DFT results

Crystal	Method	Remark	Highest Γ-point phonon frequency [cm⁻¹]
L12 Ni₃Pd	GGA-PBEsol	without LO-TO splitting	275